Relaxed structures from a DFT study of the etch step (*N)(*O)2Si(NH2) + HF(g) → (*N)(*O)2SiF + NH3(g) (HF replacing NH2, with a neighbouring group of the surface as the proton's relay) on amorphous Si2N2O with 1.7 NH2, 3.4 OH and 3.4 NH per nm²

They can include metastable forms, forms that only their symmetry keeps from distorting, and reference structures, such as a clean host or a free molecule. Many lattices were held, and may come from another functional. Learned potentials proposed many of the starting structures, and made any amorphous part.

A slab (1 F, 25 H, 38 N, 18 O and 35 Si atoms), relaxed in r2SCAN+rVV10 with the first 43 atoms held:
117
Lattice="10.922 0 0 0.0679 10.7905 0 0 0 27.5" pbc="T T F"
H 0.708 9.594 6
H 10.115 7.177 6.79
N 0.896 10.101 6.853
H 7.609 5.787 6.981
H 4.85 7.588 7.139
H 3.106 3.447 7.18
H 0.412 4.178 7.151
H 6.426 8.573 7.28
H 3.903 5.499 7.486
H 7.761 3.693 7.649
O 9.733 1.228 7.785
H 4.053 0.94 7.923
N 7.094 8.241 7.956
Si 10.594 10.637 7.956
N 2.712 3.195 8.079
Si 4.576 6.609 8.206
Si 7.427 6.565 8.23
Si 10.137 7.73 8.165
N 9.49 9.339 8.226
N 7.232 0.273 8.261
Si 1.631 9.395 8.302
H 3.095 9.39 8.338
N 7.762 3.069 8.437
Si 1.142 3.917 8.402
H 6.286 0.528 8.525
Si 8.35 1.501 8.583
N 0.922 7.84 8.628
Si 3.59 1.934 8.909
Si 7.85 9.495 8.861
N 6.018 6.035 9.082
N 8.939 6.819 9.06
N 0.775 10.541 9.269
N 3.588 7.161 9.469
O 0.424 2.97 9.571
N 1.164 5.246 9.554
Si 1.85 6.815 9.665
O 4.874 2.335 9.835
O 2.588 1.441 10.069
Si 8.107 3.356 10.133
N 8.503 1.684 10.305
N 9.365 4.446 10.44
Si 9.002 6.091 10.548
Si 0.161 4.258 10.594
Si 1.457 0.441 10.608
N 7.653 9.66 10.61
Si 6.162 5.465 10.729
N 6.687 3.828 10.956
Si 3.829 7.173 11.188
Si 7.763 0.541 11.258
Si 5.557 2.573 11.295
O 10.334 6.607 11.294
N 2.097 7.253 11.346
O 2.448 10.03 11.262
N 7.527 6.306 11.388
O 4.797 5.893 11.498
N 0.437 1.042 11.891
N 6.263 1.115 11.975
O 4.381 8.369 12.141
Si 1.799 8.781 12.061
N 0.128 9.109 12.074
O 4.578 3.385 12.283
N 0.417 4.023 12.326
Si 7.96 9.208 12.314
N 8.795 10.727 12.536
Si 10.424 7.639 12.556
Si 10.464 10.617 12.683
Si 0.841 2.423 12.871
Si 8.01 6.415 13.026
N 8.824 7.915 12.978
N 2.455 2.244 13.34
Si 5.91 0.164 13.442
N 6.621 9.316 13.394
Si 3.701 3.373 13.622
Si 10.758 5.071 13.729
N 0.361 6.74 13.706
N 2.295 8.683 13.711
Si 3.967 8.975 13.656
N 4.298 10.674 13.737
N 8.984 5.162 13.791
O 3.225 4.819 14.161
N 6.831 6.429 14.246
O 10.901 2.153 14.263
O 10.711 10.479 14.314
Si 3.255 1.131 14.412
O 6.621 0.924 14.72
Si 6.42 8.076 14.666
N 4.424 2.383 14.831
O 6.837 3.642 14.817
Si 1.367 7.681 14.776
Si 7.646 5.039 14.933
N 4.762 8.21 14.947
Si 0.344 0.884 15.23
N 0.636 4.564 15.162
Si 6.044 2.314 15.368
H 4.23 7.474 15.412
N 2.022 0.66 15.504
H 0.38 3.664 15.54
Si 2.262 5.029 15.497
H 10.781 9.11 15.495
N 2.357 6.707 15.776
O 0.488 8.49 15.891
O 7.389 8.388 15.959
H 7.456 9.317 16.198
H 2.29 10.733 16.194
H 9.559 1.059 16.649
N 7.875 5.32 16.631
O 10.52 0.999 16.664
O 2.734 4.177 16.79
H 8.242 6.247 16.84
H 2.199 6.94 16.752
N 6.377 2.198 17.038
H 3.663 4.276 17.04
H 8.408 4.62 17.138
H 6.422 5.198 17.142
F 5.463 5.022 17.393
H 6.156 1.319 17.487
H 6.052 2.963 17.618

A slab (1 F, 25 H, 38 N, 18 O and 35 Si atoms), relaxed in r2SCAN+rVV10 with the first 43 atoms held:
117
Lattice="10.922 0 0 0.0679 10.7905 0 0 0 27.5" pbc="T T F"
H 0.708 9.594 6
H 10.115 7.177 6.79
N 0.896 10.101 6.853
H 7.609 5.787 6.981
H 4.85 7.588 7.139
H 3.106 3.447 7.18
H 0.412 4.178 7.151
H 6.426 8.573 7.28
H 3.903 5.499 7.486
H 7.761 3.693 7.649
O 9.733 1.228 7.785
H 4.053 0.94 7.923
N 7.094 8.241 7.956
Si 10.594 10.637 7.956
N 2.712 3.195 8.079
Si 4.576 6.609 8.206
Si 7.427 6.565 8.23
Si 10.137 7.73 8.165
N 9.49 9.339 8.226
N 7.232 0.273 8.261
Si 1.631 9.395 8.302
H 3.095 9.39 8.338
N 7.762 3.069 8.437
Si 1.142 3.917 8.402
H 6.286 0.528 8.525
Si 8.35 1.501 8.583
N 0.922 7.84 8.628
Si 3.59 1.934 8.909
Si 7.85 9.495 8.861
N 6.018 6.035 9.082
N 8.939 6.819 9.06
N 0.775 10.541 9.269
N 3.588 7.161 9.469
O 0.424 2.97 9.571
N 1.164 5.246 9.554
Si 1.85 6.815 9.665
O 4.874 2.335 9.835
O 2.588 1.441 10.069
Si 8.107 3.356 10.133
N 8.503 1.684 10.305
N 9.365 4.446 10.44
Si 9.002 6.091 10.548
Si 0.161 4.258 10.594
Si 1.458 0.441 10.607
N 7.647 9.662 10.617
Si 6.157 5.46 10.724
N 6.686 3.828 10.958
Si 3.83 7.174 11.187
Si 7.749 0.55 11.265
Si 5.554 2.567 11.306
O 10.325 6.611 11.303
N 2.097 7.255 11.346
O 2.446 10.03 11.264
N 7.523 6.315 11.37
O 4.796 5.891 11.496
N 0.431 1.043 11.883
N 6.256 1.112 11.988
O 4.389 8.368 12.139
Si 1.796 8.781 12.061
N 0.124 9.113 12.075
O 4.585 3.38 12.304
N 0.43 4.021 12.322
Si 7.947 9.227 12.33
N 8.788 10.738 12.542
Si 10.418 7.649 12.56
Si 10.456 10.623 12.678
Si 0.85 2.415 12.865
Si 8.012 6.434 12.993
N 8.816 7.929 12.989
N 2.456 2.226 13.336
N 6.63 9.326 13.443
Si 5.91 0.21 13.512
Si 3.702 3.352 13.642
Si 10.782 5.075 13.704
N 9.006 5.184 13.745
N 0.361 6.745 13.703
N 2.295 8.679 13.711
Si 3.968 8.979 13.65
N 4.29 10.667 13.751
O 3.205 4.809 14.146
N 6.799 6.364 14.184
O 10.899 2.158 14.254
O 10.705 10.481 14.311
Si 3.252 1.123 14.432
Si 6.397 8.026 14.637
O 7.033 3.477 14.73
O 6.55 0.99 14.77
Si 7.633 4.942 14.766
Si 1.369 7.679 14.773
N 4.39 2.372 14.868
N 4.75 8.172 14.933
Si 0.328 0.891 15.229
N 0.611 4.572 15.168
H 4.197 7.437 15.376
N 2 0.663 15.518
H 0.405 3.626 15.456
Si 2.258 5.012 15.491
H 10.816 9.142 15.463
Si 5.99 2.425 15.567
N 2.342 6.692 15.777
O 0.474 8.485 15.88
O 7.366 8.193 15.976
H 7.54 9.099 16.249
H 2.269 10.757 16.228
F 5.5 3.933 16.526
N 7.946 5.323 16.545
O 10.466 1.014 16.644
H 9.509 1.132 16.588
H 7.931 6.348 16.667
H 3.712 3.952 16.767
O 2.757 4.163 16.77
H 2.189 6.924 16.753
H 8.827 4.953 16.902
H 7.15 4.891 17.042
N 6.53 1.83 17.095
H 6.676 0.837 17.184
H 6.171 2.233 17.945

A slab (1 F, 25 H, 38 N, 18 O and 35 Si atoms), relaxed in r2SCAN+rVV10 with the first 43 atoms held:
117
Lattice="10.922 0 0 0.0679 10.7905 0 0 0 27.5" pbc="T T F"
H 0.708 9.594 6
H 10.115 7.177 6.79
N 0.896 10.101 6.853
H 7.609 5.787 6.981
H 4.85 7.588 7.139
H 3.106 3.447 7.18
H 0.412 4.178 7.151
H 6.426 8.573 7.28
H 3.903 5.499 7.486
H 7.761 3.693 7.649
O 9.733 1.228 7.785
H 4.053 0.94 7.923
N 7.094 8.241 7.956
Si 10.594 10.637 7.956
N 2.712 3.195 8.079
Si 4.576 6.609 8.206
Si 7.427 6.565 8.23
Si 10.137 7.73 8.165
N 9.49 9.339 8.226
N 7.232 0.273 8.261
Si 1.631 9.395 8.302
H 3.095 9.39 8.338
N 7.762 3.069 8.437
Si 1.142 3.917 8.402
H 6.286 0.528 8.525
Si 8.35 1.501 8.583
N 0.922 7.84 8.628
Si 3.59 1.934 8.909
Si 7.85 9.495 8.861
N 6.018 6.035 9.082
N 8.939 6.819 9.06
N 0.775 10.541 9.269
N 3.588 7.161 9.469
O 0.424 2.97 9.571
N 1.164 5.246 9.554
Si 1.85 6.815 9.665
O 4.874 2.335 9.835
O 2.588 1.441 10.069
Si 8.107 3.356 10.133
N 8.503 1.684 10.305
N 9.365 4.446 10.44
Si 9.002 6.091 10.548
Si 0.161 4.258 10.594
Si 1.459 0.439 10.606
N 7.645 9.664 10.614
Si 6.161 5.462 10.727
N 6.686 3.83 10.955
Si 3.833 7.166 11.183
Si 7.747 0.552 11.262
Si 5.555 2.571 11.305
O 10.333 6.609 11.297
N 2.1 7.253 11.347
O 2.455 10.033 11.263
N 7.522 6.322 11.382
O 4.795 5.883 11.496
N 0.425 1.037 11.882
N 6.26 1.118 11.99
O 4.403 8.36 12.125
Si 1.81 8.782 12.06
N 0.139 9.114 12.071
O 4.569 3.379 12.29
N 0.436 4.012 12.322
Si 7.948 9.23 12.326
Si 10.43 7.651 12.549
N 8.789 10.741 12.535
Si 10.453 10.615 12.674
Si 0.848 2.403 12.862
Si 8.027 6.452 13.006
N 8.833 7.941 12.979
N 2.453 2.203 13.317
N 6.638 9.331 13.441
Si 5.921 0.207 13.509
Si 3.686 3.339 13.626
Si 3.997 8.956 13.641
Si 10.778 5.079 13.683
N 9.018 5.175 13.696
N 0.366 6.748 13.7
N 2.318 8.667 13.707
N 4.305 10.645 13.73
O 3.166 4.787 14.131
O 10.923 2.137 14.275
N 6.877 6.399 14.267
O 10.685 10.462 14.311
Si 3.262 1.095 14.395
O 6.92 3.518 14.454
Si 7.651 4.904 14.723
Si 6.437 8.061 14.686
O 6.536 0.998 14.782
N 4.379 2.346 14.844
Si 1.386 7.671 14.766
N 4.771 8.155 14.927
Si 0.35 0.846 15.218
N 0.572 4.568 15.17
Si 6.008 2.507 15.445
H 0.392 3.595 15.384
H 4.236 7.404 15.362
N 2.027 0.597 15.482
Si 2.23 4.992 15.48
H 10.791 9.092 15.496
N 2.342 6.667 15.772
O 0.522 8.493 15.89
O 7.376 8.357 16.001
H 2.278 10.557 16.038
H 7.508 9.292 16.187
F 5.438 3.995 16.337
N 8.195 4.774 16.47
H 9.216 4.849 16.53
O 10.466 0.945 16.63
H 3.691 3.933 16.713
O 2.729 4.113 16.743
H 2.201 6.906 16.748
H 7.861 3.804 16.805
N 6.914 2.246 16.941
H 7.399 1.361 17.017
H 7.782 5.495 17.061
H 0.097 1.088 17.403
H 6.429 2.461 17.802

A slab (1 F, 25 H, 38 N, 18 O and 35 Si atoms), relaxed in r2SCAN+rVV10 with the first 43 atoms held:
117
Lattice="10.922 0 0 0.0679 10.7905 0 0 0 27.5" pbc="T T F"
H 0.708 9.594 6
H 10.115 7.177 6.79
N 0.896 10.101 6.853
H 7.609 5.787 6.981
H 4.85 7.588 7.139
H 3.106 3.447 7.18
H 0.412 4.178 7.151
H 6.426 8.573 7.28
H 3.903 5.499 7.486
H 7.761 3.693 7.649
O 9.733 1.228 7.785
H 4.053 0.94 7.923
N 7.094 8.241 7.956
Si 10.594 10.637 7.956
N 2.712 3.195 8.079
Si 4.576 6.609 8.206
Si 7.427 6.565 8.23
Si 10.137 7.73 8.165
N 9.49 9.339 8.226
N 7.232 0.273 8.261
Si 1.631 9.395 8.302
H 3.095 9.39 8.338
N 7.762 3.069 8.437
Si 1.142 3.917 8.402
H 6.286 0.528 8.525
Si 8.35 1.501 8.583
N 0.922 7.84 8.628
Si 3.59 1.934 8.909
Si 7.85 9.495 8.861
N 6.018 6.035 9.082
N 8.939 6.819 9.06
N 0.775 10.541 9.269
N 3.588 7.161 9.469
O 0.424 2.97 9.571
N 1.164 5.246 9.554
Si 1.85 6.815 9.665
O 4.874 2.335 9.835
O 2.588 1.441 10.069
Si 8.107 3.356 10.133
N 8.503 1.684 10.305
N 9.365 4.446 10.44
Si 9.002 6.091 10.548
Si 0.161 4.258 10.594
Si 1.46 0.438 10.611
N 7.661 9.667 10.611
Si 6.164 5.466 10.728
N 6.69 3.832 10.953
Si 3.828 7.163 11.188
Si 7.768 0.545 11.259
Si 5.563 2.577 11.286
O 10.335 6.6 11.297
N 2.096 7.243 11.348
O 2.45 10.022 11.259
N 7.524 6.312 11.388
O 4.797 5.885 11.496
N 0.449 1.039 11.906
N 6.271 1.125 11.967
O 4.379 8.357 12.142
Si 1.8 8.771 12.058
N 0.131 9.105 12.056
O 4.571 3.382 12.258
N 0.392 4.009 12.338
Si 7.959 9.22 12.316
Si 10.42 7.643 12.549
N 8.803 10.739 12.543
Si 10.471 10.607 12.679
Si 0.848 2.419 12.896
Si 7.992 6.436 13.03
N 8.824 7.927 12.966
Si 5.887 0.179 13.421
N 2.462 2.255 13.356
N 6.616 9.343 13.379
Si 3.73 3.373 13.615
Si 3.962 8.978 13.646
Si 10.722 5.076 13.724
N 0.342 6.744 13.713
N 2.291 8.665 13.713
N 4.282 10.675 13.682
N 8.95 5.17 13.792
O 3.212 4.823 14.111
O 10.934 2.104 14.316
N 6.841 6.509 14.268
O 10.728 10.436 14.309
Si 3.299 1.142 14.399
O 6.544 0.929 14.719
Si 6.424 8.141 14.681
N 4.448 2.394 14.833
Si 1.372 7.657 14.78
O 6.605 3.852 14.869
Si 7.631 5.112 14.981
N 4.757 8.253 14.959
N 0.61 4.564 15.146
Si 0.414 0.798 15.226
H 8.668 2.12 15.357
Si 6.134 2.363 15.446
H 4.245 7.49 15.401
N 2.092 0.608 15.496
H 0.354 3.66 15.513
Si 2.258 4.989 15.452
H 10.748 9.03 15.576
N 2.354 6.66 15.778
O 0.527 8.466 15.93
O 7.366 8.513 15.973
H 2.377 10.586 16.067
N 8.037 2.211 16.152
H 7.326 9.442 16.224
H 3.456 3.421 16.46
N 8.222 5.189 16.58
O 10.556 0.819 16.66
H 8.21 1.39 16.725
H 8.341 3.037 16.674
O 2.787 4.087 16.695
H 8.954 5.871 16.743
H 2.185 6.884 16.754
F 5.724 2.333 17.015
H 7.534 5.255 17.322
H 0.193 0.981 17.424

A slab (1 F, 25 H, 38 N, 18 O and 35 Si atoms), relaxed in r2SCAN+rVV10 with the first 43 atoms held:
117
Lattice="10.922 0 0 0.0679 10.7905 0 0 0 27.5" pbc="T T F"
H 0.708 9.594 6
H 10.115 7.177 6.79
N 0.896 10.101 6.853
H 7.609 5.787 6.981
H 4.85 7.588 7.139
H 3.106 3.447 7.18
H 0.412 4.178 7.151
H 6.426 8.573 7.28
H 3.903 5.499 7.486
H 7.761 3.693 7.649
O 9.733 1.228 7.785
H 4.053 0.94 7.923
N 7.094 8.241 7.956
Si 10.594 10.637 7.956
N 2.712 3.195 8.079
Si 4.576 6.609 8.206
Si 7.427 6.565 8.23
Si 10.137 7.73 8.165
N 9.49 9.339 8.226
N 7.232 0.273 8.261
Si 1.631 9.395 8.302
H 3.095 9.39 8.338
N 7.762 3.069 8.437
Si 1.142 3.917 8.402
H 6.286 0.528 8.525
Si 8.35 1.501 8.583
N 0.922 7.84 8.628
Si 3.59 1.934 8.909
Si 7.85 9.495 8.861
N 6.018 6.035 9.082
N 8.939 6.819 9.06
N 0.775 10.541 9.269
N 3.588 7.161 9.469
O 0.424 2.97 9.571
N 1.164 5.246 9.554
Si 1.85 6.815 9.665
O 4.874 2.335 9.835
O 2.588 1.441 10.069
Si 8.107 3.356 10.133
N 8.503 1.684 10.305
N 9.365 4.446 10.44
Si 9.002 6.091 10.548
Si 0.161 4.258 10.594
Si 1.461 0.437 10.604
N 7.651 9.654 10.604
Si 6.172 5.471 10.737
N 6.687 3.828 10.952
Si 7.765 0.53 11.241
Si 3.836 7.168 11.186
Si 5.572 2.567 11.282
O 10.345 6.592 11.295
N 2.105 7.248 11.349
O 2.454 10.033 11.264
N 7.532 6.298 11.408
O 4.793 5.88 11.497
N 0.43 1.035 11.883
N 6.266 1.106 11.942
N 0.134 9.1 12.039
O 4.392 8.372 12.13
Si 1.805 8.776 12.056
O 4.596 3.339 12.304
N 0.412 4.014 12.328
Si 7.955 9.204 12.313
Si 10.414 7.643 12.544
N 8.795 10.728 12.523
Si 10.459 10.596 12.652
Si 0.823 2.411 12.859
N 8.821 7.914 12.961
Si 7.994 6.398 13.079
N 2.436 2.242 13.333
Si 5.926 0.191 13.421
N 6.626 9.353 13.398
Si 3.67 3.384 13.597
Si 3.989 8.985 13.643
Si 10.749 5.101 13.712
N 0.363 6.769 13.714
N 2.309 8.697 13.708
N 4.314 10.698 13.724
N 9.001 5.174 13.805
O 3.211 4.843 14.096
O 10.917 2.106 14.287
N 6.88 6.477 14.321
O 10.709 10.429 14.279
Si 3.243 1.122 14.391
O 6.599 1.069 14.653
Si 6.443 8.1 14.686
O 6.647 3.824 14.806
Si 1.378 7.699 14.774
N 4.325 2.427 14.897
N 4.769 8.238 14.946
N 0.653 4.555 15.128
Si 0.355 0.791 15.208
Si 7.783 5.022 15.154
Si 5.978 2.441 15.278
H 9.131 2.825 15.283
H 0.56 3.561 15.292
H 4.254 7.472 15.376
N 2.037 0.599 15.487
Si 2.279 5.04 15.453
H 10.687 8.983 15.608
N 2.355 6.701 15.774
O 0.547 8.518 15.93
N 8.893 3.545 15.964
O 7.348 8.566 15.984
H 2.313 10.557 16.032
H 7.283 9.498 16.218
H 9.779 3.921 16.303
H 3.429 3.447 16.453
O 10.453 0.888 16.608
H 8.413 3.086 16.736
O 2.82 4.16 16.706
N 7.818 5.741 16.698
H 7.627 6.727 16.806
H 2.228 6.934 16.753
F 6.226 2.307 16.852
H 0.052 0.894 17.414
H 8.308 5.366 17.493

A slab (1 F, 25 H, 38 N, 18 O and 35 Si atoms), relaxed in r2SCAN+rVV10 with the first 43 atoms held:
117
Lattice="10.922 0 0 0.0679 10.7905 0 0 0 27.5" pbc="T T F"
H 0.708 9.594 6
H 10.115 7.177 6.79
N 0.896 10.101 6.853
H 7.609 5.787 6.981
H 4.85 7.588 7.139
H 3.106 3.447 7.18
H 0.412 4.178 7.151
H 6.426 8.573 7.28
H 3.903 5.499 7.486
H 7.761 3.693 7.649
O 9.733 1.228 7.785
H 4.053 0.94 7.923
N 7.094 8.241 7.956
Si 10.594 10.637 7.956
N 2.712 3.195 8.079
Si 4.576 6.609 8.206
Si 7.427 6.565 8.23
Si 10.137 7.73 8.165
N 9.49 9.339 8.226
N 7.232 0.273 8.261
Si 1.631 9.395 8.302
H 3.095 9.39 8.338
N 7.762 3.069 8.437
Si 1.142 3.917 8.402
H 6.286 0.528 8.525
Si 8.35 1.501 8.583
N 0.922 7.84 8.628
Si 3.59 1.934 8.909
Si 7.85 9.495 8.861
N 6.018 6.035 9.082
N 8.939 6.819 9.06
N 0.775 10.541 9.269
N 3.588 7.161 9.469
O 0.424 2.97 9.571
N 1.164 5.246 9.554
Si 1.85 6.815 9.665
O 4.874 2.335 9.835
O 2.588 1.441 10.069
Si 8.107 3.356 10.133
N 8.503 1.684 10.305
N 9.365 4.446 10.44
Si 9.002 6.091 10.548
Si 0.161 4.258 10.594
Si 1.457 0.44 10.61
N 7.652 9.657 10.607
Si 6.164 5.467 10.729
N 6.688 3.829 10.953
Si 3.832 7.17 11.187
Si 7.769 0.535 11.251
Si 5.569 2.569 11.285
O 10.339 6.606 11.29
N 2.102 7.252 11.348
O 2.45 10.033 11.271
N 7.522 6.309 11.39
O 4.794 5.884 11.498
N 0.433 1.039 11.893
N 6.269 1.111 11.96
O 4.394 8.365 12.139
Si 1.805 8.777 12.066
N 0.135 9.105 12.069
O 4.6 3.365 12.297
N 0.41 4.018 12.327
Si 7.96 9.205 12.312
N 8.797 10.725 12.531
Si 10.422 7.639 12.552
Si 10.463 10.607 12.678
Si 0.826 2.42 12.876
Si 8 6.407 13.037
N 8.823 7.911 12.966
N 2.45 2.236 13.325
Si 5.924 0.172 13.428
N 6.627 9.333 13.396
Si 3.674 3.382 13.593
Si 10.727 5.078 13.722
N 0.359 6.747 13.709
N 2.312 8.674 13.717
Si 3.988 8.973 13.652
N 4.313 10.684 13.727
N 8.973 5.157 13.767
O 3.187 4.826 14.112
O 10.917 2.13 14.286
N 6.861 6.462 14.29
O 10.708 10.453 14.309
Si 3.256 1.124 14.387
O 6.606 0.991 14.69
Si 6.447 8.104 14.697
Si 1.379 7.667 14.779
N 4.375 2.426 14.867
O 6.847 3.686 14.875
Si 7.698 5.086 15.029
N 4.777 8.229 14.957
N 0.612 4.564 15.141
Si 0.357 0.842 15.216
Si 6.018 2.372 15.313
H 4.254 7.479 15.41
N 2.046 0.618 15.484
Si 2.24 5.004 15.466
H 0.288 3.722 15.59
H 10.76 9.054 15.552
N 2.358 6.672 15.783
O 0.541 8.497 15.917
O 7.405 8.488 15.969
H 2.308 10.569 16.024
H 7.444 9.426 16.185
H 3.394 3.41 16.467
O 10.499 0.908 16.645
N 8.084 5.308 16.635
O 2.78 4.118 16.716
H 2.201 6.905 16.759
F 6.138 2.23 16.894
H 8.488 6.188 16.923
H 8.314 4.527 17.259
H 0.146 0.934 17.419
H 8.939 2.134 17.669
N 8.674 2.882 18.303
H 7.775 2.63 18.696
H 9.35 2.885 19.06

A slab (1 F, 25 H, 38 N, 18 O and 35 Si atoms), relaxed in r2SCAN+rVV10 with the first 43 atoms held:
117
Lattice="10.922 0 0 0.0679 10.7905 0 0 0 27.5" pbc="T T F"
H 0.708 9.594 6
H 10.115 7.177 6.79
N 0.896 10.101 6.853
H 7.609 5.787 6.981
H 4.85 7.588 7.139
H 3.106 3.447 7.18
H 0.412 4.178 7.151
H 6.426 8.573 7.28
H 3.903 5.499 7.486
H 7.761 3.693 7.649
O 9.733 1.228 7.785
H 4.053 0.94 7.923
N 7.094 8.241 7.956
Si 10.594 10.637 7.956
N 2.712 3.195 8.079
Si 4.576 6.609 8.206
Si 7.427 6.565 8.23
Si 10.137 7.73 8.165
N 9.49 9.339 8.226
N 7.232 0.273 8.261
Si 1.631 9.395 8.302
H 3.095 9.39 8.338
N 7.762 3.069 8.437
Si 1.142 3.917 8.402
H 6.286 0.528 8.525
Si 8.35 1.501 8.583
N 0.922 7.84 8.628
Si 3.59 1.934 8.909
Si 7.85 9.495 8.861
N 6.018 6.035 9.082
N 8.939 6.819 9.06
N 0.775 10.541 9.269
N 3.588 7.161 9.469
O 0.424 2.97 9.571
N 1.164 5.246 9.554
Si 1.85 6.815 9.665
O 4.874 2.335 9.835
O 2.588 1.441 10.069
Si 8.107 3.356 10.133
N 8.503 1.684 10.305
N 9.365 4.446 10.44
Si 9.002 6.091 10.548
Si 0.161 4.258 10.594
Si 1.457 0.44 10.61
N 7.652 9.657 10.607
Si 6.164 5.467 10.729
N 6.688 3.829 10.953
Si 3.832 7.17 11.187
Si 7.769 0.535 11.251
Si 5.57 2.568 11.285
O 10.339 6.606 11.29
N 2.102 7.253 11.348
O 2.45 10.033 11.271
N 7.523 6.308 11.391
O 4.794 5.883 11.497
N 0.433 1.038 11.894
N 6.269 1.111 11.961
O 4.394 8.366 12.138
Si 1.805 8.777 12.067
N 0.135 9.106 12.073
O 4.598 3.366 12.293
N 0.411 4.018 12.327
Si 7.96 9.204 12.312
N 8.797 10.724 12.531
Si 10.422 7.639 12.552
Si 10.463 10.608 12.68
Si 0.826 2.421 12.875
Si 8.001 6.406 13.038
N 8.822 7.911 12.967
N 2.451 2.238 13.321
Si 5.926 0.172 13.429
N 6.628 9.332 13.397
Si 3.673 3.384 13.589
Si 10.729 5.078 13.723
N 0.36 6.747 13.709
N 2.314 8.675 13.717
Si 3.989 8.973 13.652
N 4.314 10.684 13.725
N 8.975 5.157 13.769
O 3.184 4.827 14.106
O 10.918 2.133 14.285
N 6.864 6.461 14.292
O 10.703 10.457 14.314
Si 3.256 1.125 14.382
O 6.607 0.991 14.691
Si 6.449 8.103 14.698
Si 1.381 7.667 14.779
N 4.374 2.427 14.861
O 6.847 3.686 14.875
Si 7.701 5.085 15.03
N 4.779 8.227 14.955
N 0.614 4.564 15.142
Si 0.358 0.846 15.217
Si 6.017 2.372 15.31
H 4.256 7.479 15.409
N 2.046 0.619 15.48
Si 2.243 5.004 15.465
H 10.762 9.054 15.55
H 0.292 3.721 15.591
N 2.359 6.672 15.782
O 0.542 8.498 15.915
O 7.406 8.489 15.97
H 2.309 10.57 16.02
H 7.44 9.426 16.191
H 3.408 3.413 16.46
N 8.088 5.304 16.636
O 10.507 0.924 16.65
O 2.79 4.118 16.711
H 2.203 6.904 16.759
F 6.125 2.231 16.892
H 8.49 6.184 16.927
H 8.305 4.524 17.267
H 0.163 0.948 17.418
H 8.991 2.154 17.71
N 8.631 2.878 18.325
H 7.704 2.584 18.614
H 9.219 2.894 19.15

A slab (1 F, 25 H, 38 N, 18 O and 35 Si atoms), relaxed in r2SCAN+rVV10 with the first 43 atoms held:
117
Lattice="10.922 0 0 0.0679 10.7905 0 0 0 27.5" pbc="T T F"
H 0.708 9.594 6
H 10.115 7.177 6.79
N 0.896 10.101 6.853
H 7.609 5.787 6.981
H 4.85 7.588 7.139
H 3.106 3.447 7.18
H 0.412 4.178 7.151
H 6.426 8.573 7.28
H 3.903 5.499 7.486
H 7.761 3.693 7.649
O 9.733 1.228 7.785
H 4.053 0.94 7.923
N 7.094 8.241 7.956
Si 10.594 10.637 7.956
N 2.712 3.195 8.079
Si 4.576 6.609 8.206
Si 7.427 6.565 8.23
Si 10.137 7.73 8.165
N 9.49 9.339 8.226
N 7.232 0.273 8.261
Si 1.631 9.395 8.302
H 3.095 9.39 8.338
N 7.762 3.069 8.437
Si 1.142 3.917 8.402
H 6.286 0.528 8.525
Si 8.35 1.501 8.583
N 0.922 7.84 8.628
Si 3.59 1.934 8.909
Si 7.85 9.495 8.861
N 6.018 6.035 9.082
N 8.939 6.819 9.06
N 0.775 10.541 9.269
N 3.588 7.161 9.469
O 0.424 2.97 9.571
N 1.164 5.246 9.554
Si 1.85 6.815 9.665
O 4.874 2.335 9.835
O 2.588 1.441 10.069
Si 8.107 3.356 10.133
N 8.503 1.684 10.305
N 9.365 4.446 10.44
Si 9.002 6.091 10.548
Si 0.161 4.258 10.594
Si 1.456 0.441 10.609
N 7.656 9.657 10.611
Si 6.16 5.464 10.728
N 6.686 3.828 10.955
Si 3.831 7.173 11.188
Si 7.768 0.538 11.255
Si 5.566 2.565 11.291
O 10.334 6.604 11.295
N 2.1 7.254 11.347
O 2.449 10.034 11.269
N 7.522 6.308 11.388
O 4.793 5.885 11.497
N 0.428 1.042 11.885
N 6.266 1.107 11.961
O 4.392 8.368 12.139
Si 1.801 8.78 12.064
N 0.13 9.107 12.064
O 4.604 3.357 12.313
N 0.416 4.018 12.324
Si 7.961 9.215 12.321
N 8.799 10.73 12.536
Si 10.424 7.643 12.552
Si 10.468 10.612 12.684
Si 0.824 2.414 12.875
Si 8.002 6.423 13.024
N 8.823 7.918 12.975
N 2.446 2.227 13.321
Si 5.917 0.185 13.445
N 6.631 9.336 13.412
Si 3.673 3.365 13.609
Si 10.755 5.074 13.71
N 0.362 6.743 13.702
N 2.305 8.676 13.714
Si 3.978 8.979 13.653
N 4.305 10.684 13.736
N 8.985 5.163 13.764
O 3.183 4.817 14.112
O 10.895 2.147 14.272
N 6.85 6.44 14.273
O 10.736 10.459 14.303
Si 3.232 1.117 14.405
O 6.589 1.008 14.697
Si 6.436 8.096 14.688
Si 1.371 7.675 14.778
N 4.35 2.411 14.892
O 6.814 3.68 14.856
Si 7.685 5.039 14.929
N 4.771 8.214 14.947
Si 0.315 0.872 15.246
N 0.609 4.575 15.154
Si 5.988 2.364 15.398
H 4.234 7.474 15.4
N 2.011 0.65 15.496
Si 2.247 5.014 15.471
H 10.777 9.094 15.534
H 0.331 3.691 15.554
N 2.354 6.684 15.778
O 0.496 8.471 15.904
O 7.392 8.413 15.981
H 7.5 9.342 16.212
H 2.282 10.742 16.203
H 3.401 3.429 16.477
N 8.251 5.193 16.577
O 10.479 0.9 16.655
O 2.805 4.154 16.727
H 8.916 5.957 16.687
H 2.206 6.92 16.755
H 9.939 1.669 16.92
H 8.787 3.951 17.026
N 6.114 2.39 17.088
H 7.493 5.354 17.238
F 9.049 3.002 17.38
H 7.039 2.394 17.504
H 5.466 1.856 17.648
